Calculated properties

bond-breaking step HCOOH* → CHOH* + oxygen adatom on rhodium (211) with a preadsorbed CH2CHCH2 density of 2.8 nm⁻², surface cell area 1.07 nm² by RPBE//rev-vdW-DF2 (remark: the barrier may be too high, as the path starts above the reactants' lowest state; the layer rearranges into a higher form than its reference, and a lower one may exist) => transition-state energy relative to the gas-phase reactant 1.92 eV, change in apparent activation energy relative to the clean surface, both measured from the gas phase 1.15 eV
zinc-blende ZnSe (F-43m, no. 216), Au_Zn, most stable configuration of each charge state by HSE (remark: not checked against measurements) => defect relaxation volume for q = 0 5.3 Å³, lowest (most negative or least positive) strain derivative of the formation energy among defect orientations, (001) biaxial tension, q = 0 -75 meV/%, largest (most positive or least negative) strain derivative of the formation energy among defect orientations, (001) biaxial tension, q = 0 11 meV/%, dE_f/dε for uniaxial stress ∥ [110] (ε > 0 in tension, q = 0, min. over orientations) -38 meV/%, strain derivative of the defect formation energy for uniaxial stress along [110] (tensile strain positive), charge state 0, maximum over defect orientations 6 meV/%
a Si vacancy near the interface of nitrided SiO2 on the polar faces of 4H-SiC, 1.3 Å into the 4H-SiC from interface 2, the C face, (000-1), of 4H-SiC against nitrided SiO2, at a site bonded to 2 C + 2 N by TASK (remark: one site in one model; includes a wider rearrangement of the stack; the same calculation in HSE06 missed its lab check) => U_eff (q = -1) 0.85 eV, U_eff (q = -2) 0.10 eV, U_eff (q = -3) 1.11 eV
the gas-phase ligand exchange MoH2Cl3 + SiH4 → MoH3Cl2 + SiH3Cl by r²SCAN-D4 on a saddle from the learned potential OrbMol-v2 (remark: not checked against measurements; DFT didn't confirm this saddle) => electronic energy of the doublet transition state relative to the separated reactants 48.4 kJ/mol
MgO (Fm-3m), B on Mg's site next to Sc on Mg's site, charge +2, Cs symmetry, local vibrational mode: the 2nd highest of 4 by PBEsol at r²SCAN's lattice (remark: its lab check passed, but had no case like this) => ω_harm 1133 cm-1
nitrogen incorporated in place of oxygen in an amorphous Ga-Zn-O network (Ga-to-Zn ratio of 1 to 1), O site originally coordinated by two Ga at 1.86 and 1.87 Å and one Zn at 1.93 Å by HSE06 (relaxed in HSE06) (remark: a learned potential made the glass; not checked against measurements, and a related check on crystals missed; one site in one model) => reaction energy Er for occupying the vacant O site from ½N2 (charge state going from 0 to -1, electron chemical potential at the CBM, negative if downhill) 0.11 eV, reaction energy Er for occupying the vacant O site from ½N2 (charge state going from +2 to -1, electron chemical potential at the CBM, negative if downhill) -1.22 eV
Si3Ge (P-4m2) with Tl on 6.25% of the Ge sites (7.5×10²⁰ cm⁻³), ordered alloy, periodic array of neutral dopants, at the undoped r2SCAN lattice, no spin-orbit coupling by HSE06 on r²SCAN geometries (remark: not checked against measurements) => ΔE on doping of the lowest split VBM level -0.796 eV, spectral weight of the lowest sublevel of the split valence band edge 12 %, energy shift upon doping of the second-lowest component of the split valence band maximum 0.238 eV, spectral weight carried by the second-lowest component of the split valence band maximum 86 %
a Si vacancy near the interface of Al2O3 on Si(001), 4.6 Å into the Si from interface 2, the lower (001) face of Si against Al2O3, at a site bonded to 4 Si by HSE (remark: one site in one model; this method missed its lab check) => isotropic hyperfine coupling constant A_iso of the 29Si nucleus with the most spin density, charge state -1 -349.9 MHz
Cl-terminated Si0.5Ge0.5(100)-(2×1) surface with one Cl per dimer atom, etch step (*Ge)(*Si)GeCl2 + Cl(g) → (*Ge)GeCl3 + *Si• (Cl• breaking the Ge-Si back bond, from the Ge side; once the site has reacted with 1 Cl2), at a site where one Ge atom starts bonded to Cl at 2.18, Cl at 2.27, Si at 2.44, Ge at 2.53 Å, 1.22 nm² cell by r²SCAN+rVV10 (remark: this method missed its lab check on barriers; includes the strain of a crowded layer; one random arrangement of the alloy; semilocal DFT tends to lower or remove radicals' barriers; the path was followed in a higher electronic state; the saddle may be that of another motion) => activation energy from the adsorbed state 0.31 eV, reverse activation energy 2.12 eV
AlH3F(ads) → AlH3(ads) + F(ads) on Al-terminated D023-ZrAl3(110) by RPBE//rev-vdW-DF2 (remark: this method puts whole depositions too far uphill) => reaction energy with each species adsorbed separately -0.29 eV
the gas-phase insertion Sn(CH3)4 + GeH2 → Sn(GeH2CH3)(CH3)3 by PBE0-D3(BJ)//ωB97X-D3(BJ) (remark: the same calculation in ωB97M-V missed its lab check on activation energies) => ΔH‡ (298 K, singlet path, vs. separated reactants) -8.3 kJ/mol
baddeleyite (ZrO2), Fe_Zr, q=-1, 5 unpaired e⁻, no carrier–phonon scattering, n_def = 1×10²⁰ cm⁻³, a<b<c by r²SCAN + T-matrix and Boltzmann transport (remark: this method missed its lab check on dopants that give free carriers; the defect's scattering is probably a little low; leaves out scattering by the defect's spin or reorientation; the host's anharmonic force constants fit less well than usual) => lattice thermal conductivity κ_lat in the [100] direction at 300 K 9.03 W m-1 K-1, lattice thermal conductivity along the b axis at 300 K 10.4 W m-1 K-1, lattice thermal conductivity perpendicular to the ab plane at 300 K 8.15 W m-1 K-1
C (Fd-3m, no. 227), Nb_C, total magnetic moment 0 μB for q = +1 and 1 μB for q = 0 by r²SCAN (remark: other motions may carry the capture; such barriers missed their lab check, and real ones can be far lower) => Marcus electron-capture barrier, q = +1 1.21 eV, Marcus barrier height for hole trapping at the defect with charge 0 0.69 eV
C-type Y2O3, Zr_Y-Hf_Y associate, charge +1, spin 1/2, on the Y site with 6 O at a mean 2.28 Å and the Y site with 6 O at a mean 2.28 Å, about C1 symmetry, nucleus: Zr with 6 O at 2.11 to 2.26 Å, part of the defect and with the most spin by HSE (remark: hardly checked against measurements for such a metal; the orbital term is left out, and may be large; the isotropic part lacks core polarization) => Zr-91 spin-dipolar hyperfine constant A_dip (A∥ = A_iso + 2A_dip) -11.2 MHz
Ir(111) (clean), band of the rock of CH3 bonded to Si (mixed with the antisymmetric Si-C stretch of CH3 bonded to Si; the 2nd highest in wavenumber of 3 such; 2 modes per cell) at the reacting site before the step SiMe3* → SiMe2* + Me* (earlier: SiMe3(NMe2) dissociates at its bond to NMe2), cell area 1.0 nm² by GGA-PBEsol (remark: not checked against measurements) => infrared intensity per cell for polarization perpendicular to the surface 0.1 km/mol
hexagonal BN, Be_B, at the measured lattice, charge -1, atom: B with 3 N at 1.40 to 1.47 Å, 2.5 Å from the defect by r²SCAN => net Bader charge on B in the ground state 2.22 e, shift in the QTAIM atomic charge of B from its value in the defect-free crystal 0.00 e